Formula, Symmetry, Theory, Volume [Å³/atom]
GdPd2Bi, Fm-3m, DFT-r2SCAN, 20.8